Relaxed structures from a DFT study of CF3CHO adsorbed on Ir(100)

They can include metastable forms and reference structures, such as a clean host or a free molecule. Learned potentials proposed many of the starting structures, and made any amorphous part.

A slab (C2F3HIr80O), relaxed in rev-vdW-DF2 with the first 48 atoms held:
87
Lattice="10.9144 0 0 0 10.9144 0 0 0 25" pbc="T T F"
Ir 0 0 6
Ir 2.729 0 6
Ir 5.457 0 6
Ir 8.186 0 6
Ir 0 2.729 6
Ir 2.729 2.729 6
Ir 5.457 2.729 6
Ir 8.186 2.729 6
Ir 0 5.457 6
Ir 2.729 5.457 6
Ir 5.457 5.457 6
Ir 8.186 5.457 6
Ir 0 8.186 6
Ir 2.729 8.186 6
Ir 5.457 8.186 6
Ir 8.186 8.186 6
Ir 1.364 1.364 7.929
Ir 4.093 1.364 7.929
Ir 6.822 1.364 7.929
Ir 9.55 1.364 7.929
Ir 1.364 4.093 7.929
Ir 4.093 4.093 7.929
Ir 6.822 4.093 7.929
Ir 9.55 4.093 7.929
Ir 1.364 6.822 7.929
Ir 4.093 6.822 7.929
Ir 6.822 6.822 7.929
Ir 9.55 6.822 7.929
Ir 1.364 9.55 7.929
Ir 4.093 9.55 7.929
Ir 6.822 9.55 7.929
Ir 9.55 9.55 7.929
Ir 0 0 9.859
Ir 2.729 0 9.859
Ir 5.457 0 9.859
Ir 8.186 0 9.859
Ir 0 2.729 9.859
Ir 2.729 2.729 9.859
Ir 5.457 2.729 9.859
Ir 8.186 2.729 9.859
Ir 0 5.457 9.859
Ir 2.729 5.457 9.859
Ir 5.457 5.457 9.859
Ir 8.186 5.457 9.859
Ir 0 8.186 9.859
Ir 2.729 8.186 9.859
Ir 5.457 8.186 9.859
Ir 8.186 8.186 9.859
Ir 1.378 1.378 11.828
Ir 4.104 1.362 11.823
Ir 6.823 1.364 11.818
Ir 9.549 1.364 11.818
Ir 1.363 4.096 11.817
Ir 4.086 4.098 11.823
Ir 6.818 4.091 11.814
Ir 9.547 4.089 11.813
Ir 1.376 6.808 11.833
Ir 4.092 6.827 11.821
Ir 6.809 6.808 11.831
Ir 9.548 6.824 11.81
Ir 1.359 9.549 11.808
Ir 6.823 9.549 11.811
Ir 4.094 9.551 11.811
Ir 9.549 9.55 11.816
Ir 8.176 2.725 13.64
Ir 10.893 2.726 13.637
Ir 8.205 5.457 13.635
Ir 10.898 5.458 13.637
Ir 2.727 8.196 13.636
Ir 5.46 8.201 13.636
Ir 8.187 8.19 13.637
Ir 10.912 8.189 13.638
Ir 2.726 10.889 13.634
Ir 5.462 10.91 13.64
Ir 8.184 10.912 13.638
Ir 10.911 10.909 13.637
Ir 2.668 2.672 13.698
Ir 5.445 2.744 13.705
Ir 2.674 5.481 13.695
Ir 5.528 5.479 13.692
O 4.123 4.92 15.193
C 4.248 3.511 15.264
H 3.109 3.065 15.415
C 4.766 3.138 16.675
F 4.802 1.798 16.829
F 6 3.634 16.886
F 3.952 3.64 17.634

A slab (C2F3HIr80O), relaxed in rev-vdW-DF2 with the first 48 atoms held:
87
Lattice="10.9144 0 0 0 10.9144 0 0 0 25" pbc="T T F"
Ir 0 0 6
Ir 2.729 0 6
Ir 5.457 0 6
Ir 8.186 0 6
Ir 0 2.729 6
Ir 2.729 2.729 6
Ir 5.457 2.729 6
Ir 8.186 2.729 6
Ir 0 5.457 6
Ir 2.729 5.457 6
Ir 5.457 5.457 6
Ir 8.186 5.457 6
Ir 0 8.186 6
Ir 2.729 8.186 6
Ir 5.457 8.186 6
Ir 8.186 8.186 6
Ir 1.364 1.364 7.929
Ir 4.093 1.364 7.929
Ir 6.822 1.364 7.929
Ir 9.55 1.364 7.929
Ir 1.364 4.093 7.929
Ir 4.093 4.093 7.929
Ir 6.822 4.093 7.929
Ir 9.55 4.093 7.929
Ir 1.364 6.822 7.929
Ir 4.093 6.822 7.929
Ir 6.822 6.822 7.929
Ir 9.55 6.822 7.929
Ir 1.364 9.55 7.929
Ir 4.093 9.55 7.929
Ir 6.822 9.55 7.929
Ir 9.55 9.55 7.929
Ir 0 0 9.859
Ir 2.729 0 9.859
Ir 5.457 0 9.859
Ir 8.186 0 9.859
Ir 0 2.729 9.859
Ir 2.729 2.729 9.859
Ir 5.457 2.729 9.859
Ir 8.186 2.729 9.859
Ir 0 5.457 9.859
Ir 2.729 5.457 9.859
Ir 5.457 5.457 9.859
Ir 8.186 5.457 9.859
Ir 0 8.186 9.859
Ir 2.729 8.186 9.859
Ir 5.457 8.186 9.859
Ir 8.186 8.186 9.859
Ir 1.366 1.365 11.818
Ir 4.091 1.364 11.818
Ir 6.835 1.351 11.829
Ir 9.561 1.366 11.823
Ir 1.366 4.094 11.811
Ir 4.092 4.093 11.816
Ir 6.816 4.094 11.808
Ir 9.551 4.092 11.811
Ir 1.351 6.836 11.831
Ir 4.091 6.819 11.81
Ir 6.833 6.836 11.834
Ir 9.55 6.816 11.821
Ir 6.82 9.547 11.817
Ir 9.543 9.545 11.823
Ir 1.36 9.552 11.814
Ir 4.09 9.555 11.813
Ir 2.719 0.004 13.64
Ir 5.435 0.003 13.637
Ir 0.005 2.733 13.64
Ir 2.727 2.731 13.638
Ir 5.454 2.734 13.637
Ir 8.183 2.755 13.634
Ir 0.003 5.442 13.637
Ir 8.184 5.447 13.636
Ir 2.73 5.453 13.637
Ir 5.454 5.454 13.638
Ir 2.747 8.185 13.635
Ir 5.44 8.184 13.637
Ir 8.126 0.057 13.699
Ir 0.07 8.164 13.692
Ir 8.131 8.161 13.695
Ir 10.903 10.899 13.705
O 9.58 8.724 15.192
C 9.705 10.133 15.263
H 8.565 10.581 15.415
C 10.221 10.507 16.673
F 10.258 0.932 16.825
F 0.541 10.011 16.887
F 9.407 10.006 17.633

A slab (C2F3HIr80O), relaxed in rev-vdW-DF2 with the first 48 atoms held:
87
Lattice="10.9144 0 0 0 10.9144 0 0 0 25" pbc="T T F"
Ir 0 0 6
Ir 2.729 0 6
Ir 5.457 0 6
Ir 8.186 0 6
Ir 0 2.729 6
Ir 2.729 2.729 6
Ir 5.457 2.729 6
Ir 8.186 2.729 6
Ir 0 5.457 6
Ir 2.729 5.457 6
Ir 5.457 5.457 6
Ir 8.186 5.457 6
Ir 0 8.186 6
Ir 2.729 8.186 6
Ir 5.457 8.186 6
Ir 8.186 8.186 6
Ir 1.364 1.364 7.929
Ir 4.093 1.364 7.929
Ir 6.822 1.364 7.929
Ir 9.55 1.364 7.929
Ir 1.364 4.093 7.929
Ir 4.093 4.093 7.929
Ir 6.822 4.093 7.929
Ir 9.55 4.093 7.929
Ir 1.364 6.822 7.929
Ir 4.093 6.822 7.929
Ir 6.822 6.822 7.929
Ir 9.55 6.822 7.929
Ir 1.364 9.55 7.929
Ir 4.093 9.55 7.929
Ir 6.822 9.55 7.929
Ir 9.55 9.55 7.929
Ir 0 0 9.859
Ir 2.729 0 9.859
Ir 5.457 0 9.859
Ir 8.186 0 9.859
Ir 0 2.729 9.859
Ir 2.729 2.729 9.859
Ir 5.457 2.729 9.859
Ir 8.186 2.729 9.859
Ir 0 5.457 9.859
Ir 2.729 5.457 9.859
Ir 5.457 5.457 9.859
Ir 8.186 5.457 9.859
Ir 0 8.186 9.859
Ir 2.729 8.186 9.859
Ir 5.457 8.186 9.859
Ir 8.186 8.186 9.859
Ir 1.363 1.363 11.832
Ir 4.094 1.364 11.831
Ir 6.821 1.363 11.808
Ir 9.549 1.363 11.806
Ir 1.381 4.077 11.847
Ir 4.073 4.075 11.847
Ir 6.819 4.099 11.806
Ir 9.555 4.101 11.807
Ir 1.365 6.82 11.816
Ir 4.093 6.82 11.815
Ir 6.824 6.823 11.814
Ir 9.549 6.822 11.816
Ir 6.82 9.546 11.811
Ir 9.55 9.544 11.811
Ir 1.367 9.553 11.828
Ir 4.091 9.553 11.827
Ir 5.498 2.739 13.633
Ir 8.188 2.729 13.629
Ir 10.876 2.73 13.634
Ir 2.729 5.484 13.648
Ir 5.462 5.461 13.637
Ir 8.186 5.454 13.636
Ir 10.912 5.46 13.639
Ir 2.729 8.181 13.644
Ir 5.462 8.18 13.636
Ir 8.185 8.188 13.638
Ir 10.911 8.185 13.638
Ir 5.481 10.907 13.637
Ir 8.184 10.912 13.631
Ir 10.893 10.91 13.631
Ir 2.733 2.735 13.732
Ir 2.735 10.911 13.706
O 2.789 2.146 15.627
C 2.64 0.776 15.683
H 1.607 0.503 15.993
F 4.905 0.422 16.457
C 3.591 0.179 16.723
F 3.429 9.753 16.817
F 3.342 0.707 17.944

A slab (C2F3HIr80O), relaxed in rev-vdW-DF2 with the first 48 atoms held:
87
Lattice="10.9144 0 0 0 10.9144 0 0 0 25" pbc="T T F"
Ir 0 0 6
Ir 2.729 0 6
Ir 5.457 0 6
Ir 8.186 0 6
Ir 0 2.729 6
Ir 2.729 2.729 6
Ir 5.457 2.729 6
Ir 8.186 2.729 6
Ir 0 5.457 6
Ir 2.729 5.457 6
Ir 5.457 5.457 6
Ir 8.186 5.457 6
Ir 0 8.186 6
Ir 2.729 8.186 6
Ir 5.457 8.186 6
Ir 8.186 8.186 6
Ir 1.364 1.364 7.929
Ir 4.093 1.364 7.929
Ir 6.822 1.364 7.929
Ir 9.55 1.364 7.929
Ir 1.364 4.093 7.929
Ir 4.093 4.093 7.929
Ir 6.822 4.093 7.929
Ir 9.55 4.093 7.929
Ir 1.364 6.822 7.929
Ir 4.093 6.822 7.929
Ir 6.822 6.822 7.929
Ir 9.55 6.822 7.929
Ir 1.364 9.55 7.929
Ir 4.093 9.55 7.929
Ir 6.822 9.55 7.929
Ir 9.55 9.55 7.929
Ir 0 0 9.859
Ir 2.729 0 9.859
Ir 5.457 0 9.859
Ir 8.186 0 9.859
Ir 0 2.729 9.859
Ir 2.729 2.729 9.859
Ir 5.457 2.729 9.859
Ir 8.186 2.729 9.859
Ir 0 5.457 9.859
Ir 2.729 5.457 9.859
Ir 5.457 5.457 9.859
Ir 8.186 5.457 9.859
Ir 0 8.186 9.859
Ir 2.729 8.186 9.859
Ir 5.457 8.186 9.859
Ir 8.186 8.186 9.859
Ir 1.373 1.362 11.827
Ir 4.092 1.366 11.818
Ir 6.826 1.362 11.812
Ir 9.561 1.365 11.826
Ir 1.364 4.097 11.818
Ir 4.072 4.071 11.848
Ir 6.816 4.096 11.812
Ir 9.556 4.089 11.823
Ir 1.364 6.826 11.812
Ir 4.098 6.811 11.812
Ir 6.823 6.819 11.818
Ir 9.549 6.828 11.813
Ir 4.101 9.542 11.799
Ir 6.834 9.547 11.815
Ir 1.359 9.555 11.823
Ir 9.558 9.559 11.833
Ir 8.188 0.002 13.644
Ir 5.47 2.72 13.645
Ir 8.167 2.732 13.633
Ir 2.723 5.464 13.641
Ir 5.457 5.456 13.641
Ir 8.183 5.462 13.639
Ir 10.909 5.481 13.632
Ir 0.004 8.189 13.648
Ir 2.737 8.171 13.628
Ir 5.459 8.185 13.636
Ir 8.189 8.186 13.639
Ir 2.778 10.87 13.618
Ir 5.475 10.906 13.628
Ir 0.055 0.016 13.738
Ir 2.748 2.711 13.713
Ir 10.852 2.776 13.665
O 1.118 2.283 15.3
C 0.596 0.984 15.576
H 10.527 1.122 16.065
F 2.761 0.14 16.296
C 1.439 0.269 16.631
F 0.957 9.948 16.875
F 1.417 0.959 17.795
